Simulation summary

HSE06+D3(BJ) run on SbAsSe4 in Cm (remark: doubtful: it includes the strain energy of another functional's geometry) finished: enthalpy of mixing ΔH_mix from the C2/m end members AsSe₂ and SbSe₂ = 11.29 meV atom⁻¹